Relaxed structures from a DFT study of O on C's site at the intrinsic stacking fault on (111) in SiC (F-43m)

They can include metastable forms, forms that only their symmetry keeps from distorting, and reference structures, such as a clean host or a free molecule. Many lattices were held, and may come from another functional. Learned potentials proposed many of the starting structures, and made any amorphous part.

A periodic cell with the fault and a point defect at one site (131 C, 1 O and 132 Si atoms), relaxed in r2SCAN:
264
Lattice="9.2362 -5.3325 0 0 10.6651 0 0 0 27.6685" pbc="T T T"
C 4.618 -2.661 1.876
C 7.696 -2.661 1.876
C 0 0.005 1.876
C 3.079 0.005 1.877
C 6.158 0.005 1.877
C 1.539 2.671 1.876
C 4.619 2.671 1.875
C 7.697 2.671 1.876
C 0 5.337 1.877
C 3.079 5.337 1.878
C 6.157 5.337 1.876
C 1.539 8.005 1.878
Si 6.157 -3.551 2.502
Si 1.539 -0.883 2.503
Si 4.618 -0.884 2.502
Si 7.697 -0.884 2.503
Si 0 1.782 2.502
Si 3.079 1.782 2.502
Si 6.158 1.782 2.502
Si 1.539 4.448 2.502
Si 4.618 4.448 2.503
Si 7.697 4.448 2.502
Si 0 7.115 2.503
Si 3.079 7.114 2.503
C 6.157 -3.554 4.391
C 1.539 -0.887 4.392
C 4.618 -0.887 4.391
C 7.697 -0.887 4.391
C 0 1.779 4.391
C 3.079 1.779 4.391
C 6.158 1.779 4.391
C 1.539 4.445 4.391
C 4.618 4.445 4.391
C 7.697 4.445 4.391
C 0 7.112 4.392
C 3.079 7.112 4.392
Si 7.697 -4.443 5.016
Si 3.079 -1.776 5.017
Si 6.158 -1.777 5.017
Si 1.539 0.89 5.016
Si 4.618 0.89 5.016
Si 7.697 0.89 5.016
Si 0 3.556 5.017
Si 3.079 3.556 5.017
Si 6.158 3.556 5.017
Si 1.539 6.222 5.017
Si 4.618 6.222 5.016
Si 0 8.889 5.017
C 6.158 -1.779 6.906
C 1.539 0.887 6.906
C 4.618 0.887 6.905
C 7.697 0.887 6.906
C 0 3.553 6.906
C 3.079 3.553 6.906
C 6.157 3.553 6.906
C 1.539 6.219 6.906
C 4.618 6.219 6.906
C 7.697 6.219 6.905
C 0 8.886 6.906
C 3.079 8.886 6.906
Si 7.697 -2.669 7.53
Si 3.079 -0.002 7.531
Si 6.158 -0.002 7.531
Si 1.539 2.664 7.531
Si 4.618 2.664 7.53
Si 7.697 2.664 7.531
Si 0 5.33 7.531
Si 3.079 5.33 7.531
Si 6.157 5.33 7.531
Si 1.539 7.997 7.53
Si 4.618 7.997 7.531
Si 0 10.663 7.531
C 7.697 -2.671 9.42
C 3.079 -0.005 9.42
C 6.158 -0.005 9.42
C 1.539 2.661 9.42
C 4.618 2.661 9.42
C 7.696 2.662 9.421
C 0 5.327 9.42
C 3.078 5.327 9.42
C 6.157 5.328 9.42
C 1.539 7.994 9.419
C 4.618 7.994 9.421
C 0 10.66 9.42
Si 4.618 -0.894 10.045
Si 7.697 -0.895 10.045
Si 0 1.772 10.045
Si 3.079 1.772 10.045
Si 6.157 1.772 10.045
Si 1.539 4.438 10.046
Si 4.617 4.438 10.045
Si 7.696 4.439 10.045
Si 0 7.104 10.044
Si 3.079 7.104 10.044
Si 6.158 7.105 10.045
Si 1.539 9.771 10.044
C 4.618 -0.896 11.934
C 7.698 -0.898 11.934
C 0 1.769 11.934
C 3.078 1.769 11.934
C 6.156 1.769 11.934
C 1.539 4.435 11.936
C 4.617 4.435 11.934
C 7.696 4.436 11.934
C 0 7.101 11.932
C 3.079 7.101 11.932
C 6.159 7.102 11.934
C 1.539 9.767 11.933
Si 6.158 -1.786 12.564
Si 1.539 0.879 12.56
Si 4.617 0.881 12.566
Si 7.696 0.88 12.562
Si 0 3.545 12.566
Si 3.078 3.545 12.566
Si 6.157 3.546 12.564
Si 9.235 3.545 12.561
Si 1.539 6.212 12.563
Si 4.619 6.212 12.562
Si 7.698 6.213 12.565
Si 3.08 8.878 12.561
C 6.157 -1.788 14.456
C 1.539 0.873 14.456
C 4.615 0.879 14.463
C 7.695 0.877 14.453
C 0 3.541 14.464
C 3.078 3.541 14.464
C 6.157 3.544 14.456
C 9.234 3.542 14.454
C 1.539 6.209 14.456
C 4.62 6.209 14.453
C 7.7 6.211 14.463
C 3.08 8.874 14.454
Si 4.619 -0.901 15.087
Si 7.695 -0.898 15.087
Si 0.005 1.763 15.09
Si 3.073 1.763 15.09
Si 6.157 1.767 15.088
Si 9.234 1.763 15.084
Si 1.539 4.434 15.092
Si 4.619 4.434 15.087
Si 7.696 4.431 15.087
Si 3.081 7.096 15.084
Si 6.157 7.1 15.087
Si 1.539 9.756 15.075
C 4.618 -0.901 16.979
C 7.697 -0.9 16.975
C 0.016 1.754 17.006
C 3.063 1.754 17.006
C 6.154 1.766 16.979
C 9.232 1.762 16.973
C 1.539 4.432 16.984
C 4.618 4.433 16.976
C 7.696 4.431 16.978
C 3.083 7.094 16.973
C 6.161 7.099 16.979
C 1.539 9.749 16.972
Si 1.539 0.841 17.549
Si 6.163 -1.788 17.609
Si 9.233 -1.784 17.607
Si 4.62 0.877 17.604
Si 7.694 0.877 17.611
Si 3.082 3.548 17.608
Si 6.152 3.544 17.609
Si 9.23 3.53 17.599
Si 1.539 6.218 17.606
Si 4.62 6.21 17.611
Si 7.695 6.209 17.604
Si 3.085 8.863 17.599
O 1.539 0.617 19.383
C 7.729 -4.445 19.485
C 6.157 -1.777 19.49
C 9.189 -1.757 19.47
C 4.587 0.889 19.485
C 7.686 0.896 19.493
C 3.125 3.574 19.471
C 6.158 3.556 19.49
C 1.54 6.235 19.479
C 4.629 6.229 19.493
C 0 8.874 19.482
C 3.078 8.873 19.482
Si 4.628 -2.668 20.124
Si 7.694 -2.665 20.118
Si 3.131 -0.062 20.127
Si 6.152 -0.002 20.125
Si 4.621 2.668 20.118
Si 7.687 2.664 20.124
Si 0.014 5.342 20.137
Si 3.066 5.342 20.137
Si 6.163 5.33 20.125
Si 9.187 5.272 20.126
Si 1.539 7.99 20.117
Si 1.538 3.147 20.293
C 4.619 -2.656 22.003
C 7.701 -2.66 22.002
C 0.021 0.014 21.975
C 3.06 0.014 21.976
C 6.153 0.009 22.002
C 9.221 0.019 22.017
C 4.615 2.673 22.001
C 7.697 2.677 22.003
C 6.163 5.342 22.002
C 3.094 5.351 22.017
C 1.54 8.003 22.003
C 1.54 2.669 22.061
Si 6.157 -3.547 22.633
Si 1.54 -0.885 22.633
Si 4.618 -0.881 22.618
Si 7.694 -0.875 22.637
Si 0.004 1.783 22.638
Si 3.076 1.783 22.638
Si 6.16 1.785 22.633
Si 9.229 1.786 22.641
Si 1.54 4.472 22.62
Si 4.621 4.457 22.637
Si 7.697 4.452 22.619
Si 3.086 7.119 22.641
C 6.156 -3.546 24.516
C 9.234 -3.547 24.517
C 1.54 -0.878 24.512
C 4.613 -0.876 24.508
C 7.694 -0.882 24.518
C 3.082 1.785 24.517
C 6.159 1.786 24.516
C 1.539 4.463 24.522
C 4.62 4.451 24.518
C 7.703 4.457 24.508
C 0.001 7.122 24.522
C 3.078 7.122 24.522
Si 7.696 -4.432 25.145
Si 3.077 -1.768 25.145
Si 6.157 -1.769 25.142
Si 1.539 0.9 25.138
Si 4.619 0.901 25.145
Si 7.698 0.896 25.142
Si 0.001 3.567 25.143
Si 3.078 3.567 25.143
Si 6.159 3.563 25.142
Si 4.617 6.229 25.142
Si 0.002 8.897 25.145
Si 1.539 6.234 25.152
C 7.696 -4.437 27.03
C 3.078 -1.768 27.031
C 6.155 -1.77 27.029
C 1.54 0.897 27.028
C 4.619 0.895 27.03
C 7.697 0.896 27.031
C 0 3.562 27.03
C 3.079 3.562 27.03
C 6.16 3.563 27.029
C 1.54 6.232 27.037
C 4.618 6.228 27.031
C 0 8.897 27.03
Si 4.617 -2.659 27.657
Si 7.697 -2.659 27.654
Si 0 0.008 27.657
Si 3.079 0.008 27.657
Si 6.157 0.007 27.657
Si 1.539 2.674 27.656
Si 4.619 2.674 27.654
Si 7.698 2.674 27.657
Si 0.001 5.339 27.658
Si 3.078 5.339 27.658
Si 6.158 5.339 27.657
Si 1.539 8.008 27.658

A periodic cell with the fault and a point defect at one site (131 C, 1 O and 132 Si atoms), relaxed in r2SCAN:
264
Lattice="9.2362 -5.3325 0 0 10.6651 0 0 0 27.6685" pbc="T T T"
Si 4.624 -2.663 -0.002
Si 3.184 -0.069 0.032
Si 6.156 -0.004 -0.002
Si 7.691 2.67 -0.003
Si 1.535 2.83 0.048
Si 0.004 5.34 -0.001
Si 3.075 5.338 -0.001
Si 6.16 5.327 -0.002
Si 9.143 5.275 0.029
C 4.617 -2.666 1.878
C 7.698 -2.665 1.875
C 0.012 0.008 1.87
C 3.068 0.007 1.872
C 6.157 0.003 1.877
C 9.234 0.002 1.878
C 1.54 2.659 1.88
C 4.617 2.667 1.875
C 7.699 2.668 1.877
C 3.081 5.334 1.878
C 6.159 5.336 1.877
C 1.54 8.001 1.875
Si 6.155 -3.554 2.509
Si 1.539 -0.888 2.512
Si 4.624 -0.89 2.499
Si 7.696 -0.884 2.509
Si -0.001 1.778 2.512
Si 3.08 1.779 2.513
Si 6.16 1.778 2.509
Si 9.234 1.778 2.51
Si 4.619 4.448 2.509
Si 7.693 4.443 2.5
Si 1.54 4.455 2.502
Si 3.081 7.11 2.509
C 6.157 -3.553 4.391
C 1.539 -0.888 4.389
C 4.616 -0.886 4.387
C 7.696 -0.888 4.391
C 0 1.779 4.39
C 3.079 1.779 4.39
C 6.157 1.779 4.39
C 1.539 4.444 4.389
C 4.619 4.445 4.391
C 7.699 4.447 4.387
C 0 7.112 4.391
C 3.078 7.111 4.391
Si 7.696 -4.441 5.019
Si 3.078 -1.778 5.02
Si 6.158 -1.777 5.019
Si 9.234 -1.776 5.02
Si 1.539 0.89 5.014
Si 4.619 0.892 5.019
Si 7.697 0.89 5.017
Si 3.08 3.557 5.019
Si 6.157 3.556 5.019
Si 1.539 6.224 5.02
Si 4.618 6.223 5.017
Si 0.001 8.887 5.019
C 7.697 -4.443 6.904
C 3.079 -1.776 6.904
C 6.157 -1.776 6.904
C 1.539 0.89 6.902
C 4.618 0.89 6.904
C 7.697 0.89 6.904
C 0 3.556 6.904
C 3.078 3.556 6.904
C 6.158 3.557 6.904
C 1.539 6.222 6.905
C 4.618 6.222 6.904
C 0 8.889 6.904
Si 4.618 -2.665 7.532
Si 7.697 -2.665 7.53
Si 0 0.001 7.532
Si 3.079 0.001 7.531
Si 6.157 0.001 7.532
Si 1.539 2.667 7.531
Si 4.618 2.668 7.53
Si 7.697 2.668 7.532
Si 0 5.333 7.532
Si 3.078 5.333 7.532
Si 6.158 5.333 7.532
Si 1.539 8 7.531
C 4.618 -2.665 9.419
C 7.697 -2.665 9.418
C 0 0.001 9.418
C 3.079 0.001 9.418
C 6.157 0.001 9.418
C 1.539 2.667 9.418
C 4.618 2.667 9.418
C 7.697 2.667 9.419
C 0 5.333 9.419
C 3.079 5.333 9.419
C 6.157 5.333 9.419
C 1.539 8 9.418
Si 6.157 -3.554 10.045
Si 1.539 -0.888 10.045
Si 4.618 -0.888 10.045
Si 7.697 -0.888 10.045
Si 0 1.778 10.045
Si 3.079 1.778 10.045
Si 6.158 1.778 10.045
Si 1.539 4.444 10.045
Si 4.618 4.445 10.045
Si 7.697 4.445 10.045
Si 0 7.111 10.045
Si 3.079 7.111 10.045
C 6.158 -3.555 11.932
C 1.539 -0.888 11.932
C 4.618 -0.888 11.932
C 7.697 -0.888 11.932
C 0 1.778 11.932
C 3.079 1.778 11.932
C 6.158 1.778 11.932
C 1.539 4.444 11.932
C 4.618 4.444 11.932
C 7.697 4.444 11.932
C 0 7.111 11.932
C 3.079 7.11 11.932
Si 7.697 -4.443 12.563
Si 3.079 -1.777 12.563
Si 6.157 -1.777 12.563
Si 1.539 0.889 12.563
Si 4.618 0.889 12.563
Si 7.697 0.889 12.563
Si 0 3.555 12.563
Si 3.079 3.555 12.563
Si 6.157 3.555 12.563
Si 1.539 6.222 12.563
Si 4.618 6.222 12.563
Si 0 8.888 12.563
C 7.697 -4.444 14.456
C 3.079 -1.777 14.456
C 6.158 -1.777 14.456
C 1.54 0.889 14.456
C 4.618 0.889 14.456
C 7.697 0.889 14.456
C 0 3.555 14.456
C 3.079 3.555 14.456
C 6.158 3.555 14.456
C 1.539 6.221 14.456
C 4.618 6.221 14.456
C 0 8.887 14.456
Si 6.157 -3.555 15.086
Si 1.539 -0.889 15.086
Si 4.618 -0.889 15.086
Si 7.697 -0.889 15.086
Si 0 1.777 15.086
Si 3.079 1.778 15.086
Si 6.157 1.778 15.086
Si 1.539 4.444 15.086
Si 4.618 4.444 15.086
Si 7.697 4.444 15.086
Si 0 7.11 15.086
Si 3.079 7.11 15.086
C 6.158 -3.556 16.979
C 1.539 -0.889 16.979
C 4.618 -0.889 16.979
C 7.697 -0.889 16.978
C 0 1.777 16.979
C 3.079 1.777 16.979
C 6.158 1.777 16.979
C 1.539 4.443 16.979
C 4.618 4.443 16.978
C 7.697 4.443 16.979
C 0 7.11 16.978
C 3.079 7.11 16.978
Si 7.697 -4.444 17.604
Si 3.079 -1.778 17.604
Si 6.158 -1.778 17.604
Si 1.539 0.888 17.604
Si 4.618 0.889 17.604
Si 7.697 0.888 17.604
Si 0 3.555 17.604
Si 3.079 3.554 17.604
Si 6.157 3.554 17.604
Si 1.539 6.221 17.604
Si 4.618 6.221 17.604
Si 0 8.887 17.604
C 3.079 -1.778 19.491
C 6.158 -1.779 19.492
C 1.539 0.888 19.492
C 4.618 0.888 19.491
C 7.697 0.888 19.491
C 0 3.554 19.491
C 3.078 3.554 19.491
C 6.157 3.554 19.492
C 1.539 6.221 19.491
C 4.618 6.22 19.491
C 7.696 6.22 19.492
C 0 8.887 19.492
Si 4.618 -2.667 20.118
Si 7.698 -2.668 20.118
Si 3.08 -0.002 20.117
Si 6.157 -0.002 20.118
Si 1.539 2.667 20.117
Si 4.617 2.665 20.118
Si 7.696 2.666 20.118
Si 0.001 5.332 20.118
Si 3.078 5.332 20.118
Si 6.157 5.331 20.118
Si 9.235 5.331 20.117
Si 1.539 7.998 20.118
C 4.619 -2.667 22.006
C 7.699 -2.668 22.01
C 3.08 -0.002 22.007
C 6.158 -0.002 22.005
C 1.539 2.667 22.007
C 4.616 2.664 22.009
C 7.696 2.665 22.006
C 0 5.332 22.005
C 3.078 5.332 22.005
C 6.157 5.331 22.006
C 9.235 5.331 22.007
C 1.539 7.999 22.008
Si 1.539 -0.886 22.626
Si 4.62 -0.891 22.63
Si 7.698 -0.887 22.631
Si 0.005 1.773 22.628
Si 3.073 1.773 22.628
Si 6.158 1.774 22.631
Si 9.234 1.776 22.631
Si 1.539 4.446 22.63
Si 4.617 4.445 22.632
Si 7.694 4.441 22.63
Si 3.081 7.108 22.631
Si 6.156 7.107 22.632
C 4.618 -0.89 24.521
C 7.697 -0.889 24.519
C 0.001 1.775 24.533
C 3.076 1.775 24.534
C 6.156 1.776 24.519
C 9.235 1.776 24.518
C 1.539 4.443 24.521
C 4.617 4.443 24.519
C 7.697 4.443 24.521
C 3.08 7.108 24.518
C 6.158 7.109 24.519
C 1.539 9.773 24.529
Si 1.539 0.883 25.035
Si 6.163 -1.781 25.146
Si 9.231 -1.774 25.143
Si 4.623 0.89 25.143
Si 7.696 0.888 25.143
Si 9.234 3.547 25.143
Si 3.082 3.558 25.143
Si 6.152 3.552 25.146
Si 1.539 6.227 25.146
Si 4.618 6.22 25.143
Si 7.691 6.222 25.143
Si 3.08 8.879 25.143
C 7.709 -4.439 27.028
C 6.158 -1.777 27.03
C 9.228 -1.779 27.026
O 1.531 0.848 27.01
C 4.608 0.895 27.027
C 7.695 0.891 27.032
C 3.084 3.55 27.027
C 6.157 3.556 27.03
C 1.54 6.223 27.03
C 4.621 6.222 27.032
C 0.008 8.891 27.027
C 3.072 8.885 27.026
Si 7.692 -2.663 27.658
Si 4.623 2.669 27.659
Si 1.539 7.993 27.658

A periodic cell with the fault and a point defect at one site (131 C, 1 O and 132 Si atoms), relaxed in r2SCAN:
264
Lattice="9.2362 -5.3325 0 0 10.6651 0 0 0 27.6685" pbc="T T T"
C 4.618 -2.667 1.872
C 7.698 -2.667 1.873
C 0.001 0 1.872
C 3.08 0 1.872
C 6.158 0 1.872
C 1.54 2.666 1.872
C 4.619 2.666 1.872
C 7.698 2.666 1.872
C 0.001 5.332 1.871
C 3.08 5.332 1.872
C 6.159 5.332 1.872
C 1.54 7.998 1.873
Si 6.157 -3.555 2.503
Si 1.54 -0.889 2.503
Si 4.619 -0.889 2.502
Si 7.697 -0.888 2.502
Si 0.001 1.777 2.503
Si 3.079 1.777 2.503
Si 6.16 1.777 2.503
Si 1.54 4.443 2.502
Si 4.62 4.444 2.503
Si 7.698 4.444 2.502
Si 0 7.108 2.502
Si 3.08 7.109 2.503
C 6.157 -3.555 4.384
C 1.54 -0.889 4.384
C 4.618 -0.889 4.383
C 7.696 -0.888 4.383
C 0.001 1.777 4.384
C 3.08 1.777 4.384
C 6.16 1.778 4.384
C 1.54 4.442 4.383
C 4.621 4.444 4.384
C 7.699 4.444 4.383
C 0.001 7.108 4.384
C 3.08 7.108 4.384
Si 7.697 -4.442 5.012
Si 6.157 -1.777 5.014
Si 9.234 -1.778 5.012
Si 1.54 0.888 5.014
Si 4.62 0.891 5.012
Si 7.698 0.888 5.015
Si 3.083 3.554 5.012
Si 6.16 3.555 5.014
Si 1.54 6.219 5.014
Si 4.619 6.221 5.015
Si 0.003 8.885 5.012
Si 3.078 8.885 5.012
C 7.695 -4.441 6.892
C 6.155 -1.776 6.896
C 9.233 -1.777 6.892
C 1.541 0.889 6.899
C 4.622 0.892 6.892
C 7.698 0.888 6.901
C 3.084 3.556 6.892
C 6.162 3.557 6.896
C 1.54 6.217 6.896
C 4.619 6.221 6.901
C 0.002 8.883 6.892
C 3.078 8.883 6.892
Si 4.618 -2.664 7.527
Si 7.695 -2.665 7.521
Si 3.089 -0.006 7.515
Si 6.155 -0.001 7.526
Si 1.54 2.677 7.515
Si 4.622 2.667 7.521
Si 7.699 2.668 7.526
Si 0.003 5.33 7.527
Si 3.078 5.33 7.527
Si 6.161 5.332 7.526
Si 9.228 5.327 7.515
Si 1.54 7.995 7.521
C 7.701 -2.668 9.405
C 3.105 -0.014 9.389
C 6.163 -0.001 9.418
C 1.541 2.695 9.389
C 4.616 2.664 9.405
C 7.695 2.663 9.418
C -0.001 5.337 9.418
C 3.082 5.337 9.418
C 6.154 5.332 9.418
C 9.212 5.318 9.388
C 1.541 8.003 9.405
C 4.622 7.995 9.418
Si 6.164 -3.556 10.032
Si 1.541 -0.85 10.023
Si 4.625 -0.892 10.022
Si 7.702 -0.893 10.032
Si 0.035 1.758 10.023
Si 3.047 1.758 10.023
Si 6.153 1.776 10.032
Si 1.54 4.45 10.022
Si 4.615 4.439 10.032
Si 7.693 4.441 10.023
Si 0.003 7.116 10.032
Si 3.078 7.115 10.032
C 6.157 -3.555 11.933
C 9.181 -3.522 11.927
C 4.616 -0.887 11.932
C 7.697 -0.887 11.934
Si 1.541 0.889 11.915
C 3.137 1.81 11.927
C 6.16 1.777 11.934
C 1.541 4.44 11.931
C 4.62 4.445 11.934
C 7.701 4.446 11.932
C 0 7.109 11.933
C 3.081 7.108 11.934
C 1.54 9.711 11.927
Si 6.161 -1.779 12.549
Si 7.698 0.889 12.542
Si 6.157 3.554 12.549
Si 1.54 6.224 12.549
Si 4.619 6.221 12.542
Si 7.696 -4.439 12.55
Si 9.232 -1.779 12.55
Si 4.621 0.893 12.55
Si 3.084 3.554 12.55
Si 0.004 8.884 12.55
Si 3.077 8.884 12.55
C 7.732 -4.453 14.459
C 6.161 -1.779 14.456
C 3.07 -1.744 14.459
C 4.585 0.88 14.459
C 7.698 0.889 14.452
C 0.026 3.53 14.459
C 3.055 3.529 14.459
C 6.157 3.554 14.456
C 1.54 6.224 14.456
C 4.619 6.221 14.452
C 0.011 8.922 14.459
O 1.541 0.888 14.735
Si 6.163 -3.555 15.087
Si 9.202 -3.534 15.131
Si 4.626 -0.893 15.096
Si 7.7 -0.894 15.087
Si 3.115 1.798 15.131
Si 6.153 1.778 15.087
Si 4.617 4.439 15.087
Si 7.691 4.44 15.097
Si 1.54 4.452 15.096
Si 0.004 7.114 15.087
Si 3.077 7.114 15.087
Si 1.541 9.736 15.131
C 6.16 -3.557 16.98
C 1.54 -0.887 16.991
C 4.622 -0.89 16.987
C 7.7 -0.89 16.98
C 0.002 1.776 16.992
C 3.078 1.776 16.992
C 6.156 1.776 16.98
C 1.54 4.447 16.987
C 4.616 4.443 16.98
C 7.695 4.442 16.987
C 0.001 7.113 16.98
C 3.08 7.112 16.98
Si 3.087 -1.782 17.619
Si 6.162 -1.78 17.613
Si 1.54 0.889 17.63
Si 4.627 0.884 17.619
Si 7.698 0.889 17.608
Si 0.001 3.564 17.619
Si 3.079 3.564 17.619
Si 6.155 3.553 17.612
Si 9.229 3.551 17.619
Si 1.54 6.225 17.612
Si 4.619 6.221 17.608
Si 7.69 6.216 17.619
C 7.698 -4.444 19.497
C 3.08 -1.778 19.497
C 6.16 -1.779 19.494
C 1.54 0.888 19.5
C 4.619 0.888 19.497
C 7.698 0.888 19.491
C 0.001 3.555 19.497
C 3.079 3.555 19.497
C 6.157 3.554 19.494
C 1.54 6.223 19.494
C 4.619 6.221 19.492
C 0.001 8.887 19.497
Si 4.62 -2.668 20.126
Si 7.697 -2.666 20.128
Si 3.082 -0.002 20.13
Si 6.16 -0.001 20.126
Si 1.54 2.668 20.13
Si 4.619 2.666 20.128
Si 7.696 2.665 20.126
Si 0.001 5.334 20.126
Si 3.079 5.334 20.126
Si 6.157 5.331 20.126
Si 9.235 5.331 20.13
Si 1.54 7.998 20.128
C 4.619 -2.667 22.006
C 7.698 -2.667 22.008
C 0.001 -0.001 22.008
C 3.08 -0.001 22.008
C 6.159 -0.001 22.006
C 1.54 2.666 22.008
C 4.619 2.666 22.008
C 7.697 2.666 22.006
C 0.001 5.332 22.006
C 3.08 5.332 22.006
C 6.158 5.332 22.006
C 1.54 7.999 22.008
Si 6.158 -3.556 22.638
Si 1.54 -0.889 22.639
Si 4.62 -0.89 22.638
Si 7.698 -0.889 22.638
Si 0.001 1.777 22.639
Si 3.08 1.777 22.639
Si 6.158 1.777 22.638
Si 1.54 4.444 22.638
Si 4.619 4.443 22.638
Si 7.697 4.443 22.638
Si 0 7.11 22.638
Si 3.08 7.11 22.638
C 6.158 -3.556 24.518
C 1.54 -0.889 24.519
C 4.619 -0.889 24.518
C 7.698 -0.889 24.518
C 0.001 1.777 24.519
C 3.079 1.777 24.519
C 6.158 1.777 24.518
C 1.54 4.443 24.518
C 4.619 4.443 24.518
C 7.697 4.443 24.518
C 0.001 7.11 24.518
C 3.08 7.109 24.518
Si 7.698 -4.444 25.149
Si 3.079 -1.778 25.149
Si 6.158 -1.778 25.149
Si 1.54 0.888 25.15
Si 4.619 0.888 25.149
Si 7.698 0.888 25.149
Si 0.001 3.555 25.149
Si 3.08 3.554 25.149
Si 6.158 3.554 25.149
Si 1.54 6.221 25.149
Si 4.619 6.221 25.149
Si 0.001 8.887 25.149
C 7.698 -4.444 27.029
C 3.079 -1.778 27.029
C 6.158 -1.778 27.029
C 1.54 0.888 27.03
C 4.619 0.888 27.029
C 7.698 0.888 27.029
C 0.001 3.554 27.029
C 3.08 3.554 27.029
C 6.158 3.555 27.029
C 1.54 6.221 27.029
C 4.619 6.221 27.029
C 0.001 8.887 27.029
Si 4.619 -2.667 27.66
Si 7.698 -2.667 27.66
Si 0.001 -0.001 27.66
Si 3.08 -0.001 27.66
Si 6.158 0 27.66
Si 1.54 2.666 27.66
Si 4.619 2.666 27.66
Si 7.698 2.666 27.66
Si 0.001 5.332 27.66
Si 3.079 5.332 27.66
Si 6.159 5.332 27.66
Si 1.54 7.998 27.66
